First-principles data

Compound & System & Method & Remark & Al–H bond distance in the adsorbate [Å] \\
\hline
AlH(dmap) adsorbed on Ni(111) & dmap: 1-dimethylamino-2-propoxide & rev-vdW-DF2 & some starts fell apart, so it may be short-lived & 1.61 \\